{"compound": "YHOSe", "space_group": "P2_1/m", "system": "(010) surface plane, 5.9 Å film", "method": "HSE06 hybrid DFT", "height difference between the highest and lowest nuclei in the film [Å]": 5.289, "min. internuclear distance [Å]": 0.961}
{"compound": "Ba2H3I", "space_group": "P-3m1", "system": "(11-20) surface plane, 4.4 Å film", "method": "HSE06 hybrid DFT", "height difference between the highest and lowest nuclei in the film [Å]": 2.549, "min. internuclear distance [Å]": 2.570}
{"compound": "Na3VBr6", "space_group": "C2", "system": "(100) surface plane, 6.7 Å film", "method": "r2SCAN meta-GGA", "remark": "doubtful: the cells may differ in a second way, such as a distortion that only some of them made, so their differences needn't come from the stated change", "height difference between the highest and lowest nuclei in the film [Å]": 7.514}
{"compound": "EuH2", "space_group": "Pnma", "system": "(001) surface, 3.5 Å film", "method": "DFT (PBEsol)", "height difference between the highest and lowest nuclei in the film [Å]": 2.205, "min. internuclear distance [Å]": 2.298}
{"compound": "RbHS (rubidium hydrogen sulfide)", "space_group": "R3m", "system": "(11-20) surface plane, 7.7 Å film", "method": "HSE06 hybrid DFT", "height difference between the highest and lowest nuclei in the film [Å]": 6.245, "min. internuclear distance [Å]": 1.344}
{"compound": "MgNi2H3", "space_group": "Cmce", "system": "(110) surface plane, 8.0 Å film", "method": "r2SCAN meta-GGA", "height difference between the highest and lowest nuclei in the film [Å]": 7.301, "min. internuclear distance [Å]": 1.574}
{"compound": "CsAsH", "space_group": "C2/m", "system": "(010) surface plane, 8.5 Å film", "method": "HSE06 hybrid DFT", "height difference between the highest and lowest nuclei in the film [Å]": 5.776, "min. internuclear distance [Å]": 1.541}
{"compound": "Ba4Ag2N", "space_group": "P2_1/m", "system": "(010) surface plane, 11.5 Å film", "method": "r2SCAN meta-GGA", "remark": "doubtful: the cells may differ in a second way, such as a distortion that only some of them made, so their differences needn't come from the stated change", "height difference between the highest and lowest nuclei in the film [Å]": 11.45}
{"compound": "SrNiH6", "space_group": "R-3m", "system": "(11-20) surface plane, 11.6 Å film", "method": "HSE06 hybrid DFT", "height difference between the highest and lowest nuclei in the film [Å]": 11.46, "min. internuclear distance [Å]": 1.477}
{"compound": "CsHSe", "space_group": "R3m", "system": "(11-20) surface plane, 16.8 Å film", "method": "DFT (PBEsol)", "height difference between the highest and lowest nuclei in the film [Å]": 14.58, "min. internuclear distance [Å]": 1.484}
{"compound": "Ba4N2HBr", "space_group": "R-3m", "system": "(11-20) surface, 8.0 Å film", "method": "r2SCAN meta-GGA", "height difference between the highest and lowest nuclei in the film [Å]": 7.413, "min. internuclear distance [Å]": 2.492}
{"compound": "Ca2H3Br", "space_group": "P-3m1", "system": "(11-20) surface, 11.6 Å film", "method": "HSE06 hybrid DFT", "height difference between the highest and lowest nuclei in the film [Å]": 10.19, "min. internuclear distance [Å]": 2.174}